Simulation summary

| Formula | Symmetry | Case | Theory | Remark | Result |
|---|---|---|---|---|---|
| PbSbAsO6 | P312 | (11-20) surface, 5.2 Å film | GGA-PBE | - | electron affinity 4.00 eV |
| VNbO4 | Pmma | - | CHGNet 0.3.0 (machine-learned potential) | doubtful: it relaxed to a cell whose proportions differ from the given one's by over 8% | atomic volume 19.1 A^3/atom |
| MoSeS | P-3m1 | under +3.6% of biaxial strain in the (0001) plane (on the ordered crystal's own axes) | rev-vdW-DF2 | - | lattice constant a 3.327 angstrom; lattice constant c 12.54 angstrom |
| Ga3In2AsSb4 | Cm, monoclinic | - | GGA-PBEsol | - | formation energy -0.12 eV/atom |
| Cs2PtClF5 | I4mm | - | PET-MAD-S 1.6 (machine-learned potential) | - | Hill-averaged shear modulus G_H 7.91 GPa; modulus of elasticity (Hill average) 20.26 GPa; max. Γ phonon freq. (computed cell) 564.6 cm⁻¹; Poisson's ratio from the Hill-averaged bulk and shear moduli 0.280; longitudinal sound velocity v_l (polycrystalline) 2.283 km/s; polycrystalline transverse sound velocity 1.262 km/s |
| pentatantalum trisilicide | Fmmm, orthorhombic | neutral vacant Si site (Vac_Si) (10-fold site), 32-site supercell | TPSS | - | near-Fermi-level density of states (DOS, window half-width ≈ 0.4 eV) 0.361 states/eV per atom |
| C49 titanium disilicide | - | (001) face, film 5.3 angstroms in thickness | DFT-LDA | - | average nearest-neighbour interatomic distance 2.454 angstrom; slab thickness between the outermost nuclei 3.716 angstrom; minimum distance between any two atoms 2.351 angstrom |
| Pb2CGe | R3m, rhombohedral | (11-20) face, film 6.1 angstroms in thickness | PBE+D3 | - | near-Fermi-level density of states (DOS, window half-width ≈ 0.2 eV) 0.325 states/eV per atom |
| MoRe3S4Te4 | R3m, rhombohedral | neutral Re self-interstitial (Re_i), 48-site supercell | GGA-PBE | - | near-Fermi-level density of states (DOS, window half-width ≈ 0.4 eV) 0.211 states/eV per atom |
| cubic perovskite strontium hafnate | - | - | GGA-PBEsol | - | atomic volume 13.7 A^3/atom |
| beta-magnesium chloride | P-3m1, trigonal | neutral vacant Mg site (Vac_Mg), +1% biaxial strain in the (0001) plane, 72-atom supercell | r2SCAN+D4 | - | total magnetic moment per cell 2 Bohr magnetons; maximum site-projected spin moment 0.238 Bohr magnetons |
| HfSnO4 | P21/c, monoclinic | - | GGA-PBEsol | - | theoretical band gap E_g 2.31 eV |
| LiSbTe2 | R-3m, rhombohedral | (11-20) face, film 8.5 angstroms in thickness | GGA-PBEsol | - | surface energy γ 0.34 J/m2 |
| cubic SrF2 | Fm-3m | In substituting for Sr, 1 in 8 | GGA-PBEsol | - | total magnetic moment per cell 1 Bohr magnetons; maximum site-projected spin moment 0.288 Bohr magnetons |
| WMnAs | P4/nmm, tetragonal | (100) face, film 5.7 angstroms in thickness | GGA-PBE | doubtful | near-Fermi-level density of states (DOS, window half-width ≈ 0.2 eV) 1.143 states/eV per atom |
| NbWS4 | - | 2D sheet | r²SCAN | - | vacuum work function 6.09 eV |
| NbWO4 | I-4m2, tetragonal | - | PET-OMAD-S (machine-learned potential) | - | atomic volume 11.2 A^3/atom |
| Cd2ZnTe3 | I-4m2, tetragonal | (100) face, film 6.7 angstroms in thickness | GGA-PBEsol | - | surface energy γ 0.31 J/m2 |
| Mo4SSeTe6 | Pm | sheet, 1 layer | r²SCAN | doubtful | vacuum work function 4.86 eV |
| tungsten mononitride | P3m1, trigonal | O-for-N substitution (O_N), +1.2% biaxial strain in the (0001) plane, 1/18 doping | GGA-PBE | - | energy of substitution -0.54 eV |
| In2SeS | P-3m1, trigonal | 2D sheet, 2-layer-thick film | r2SCAN+D4 | - | valence band maximum below the vacuum level 6.21 eV |
| 3R-gallium selenide | - | 2D sheet, 2-layer-thick film | PET-OMAD-S+D3(BJ) (machine-learned potential) | - | cleavage energy 0.49 J/m2 |
| Cd4Te3S | P-43m, cubic | - | Stillinger-Weber (force field) | - | max. Γ phonon freq. (computed cell) 330.5 cm⁻¹ |
| WNbSe2Te2 | P3m1 | Bi substituting for Nb, 1 in 4 | PBE+D3(BJ) | - | near-Fermi-level density of states (DOS, window half-width ≈ 0.4 eV) 0.378 states/eV per atom |
| TiZrNTe2 | R3m | sheet, 1 layer | PBE+D3(BJ) | - | average nearest-neighbour interatomic distance 2.477 angstrom; thickness excluding van der Waals radii 6.399 angstrom; lattice constant a 3.369 angstrom |
| ZnAg3 | P63/mmc, hexagonal | neutral O interstitial (O_i), 24-site supercell | GGA-PBEsol | doubtful | near-Fermi-level density of states (DOS, window half-width ≈ 0.4 eV) 0.243 states/eV per atom |
| WMo2N3 | P-6m2, hexagonal | - | PET-MAD-S 1.6 (machine-learned potential) | - | K_0 296 GPa |
| W3S4Se2 | Cm, monoclinic | - | PET-MAD-S 1.6+D3(BJ) (machine-learned potential) | - | frequency of the lowest Γ-point optical mode (negative values denote imaginary frequencies) 130.5 cm⁻¹ |
| HgZnSe2 | P3m1 | (11-20) surface, 8.3 Å film | HSE | - | theoretical direct gap E_g,dir 2.127 eV |
| InSbSe2Te | - | 2D sheet | GGA-PBE | doubtful | electron affinity 4.67 eV |
| BC8 silicon | - | (110) face, film thickness: 7.0 Å, termination: H | HSE | - | electron affinity 3.30 eV |
| TaSTe | I-4m2 | neutral Ta vacancy, 24-atom cell, from the pure elements | RPBE | doubtful: it includes the strain energy of another functional's geometry | E_f 1.91 eV |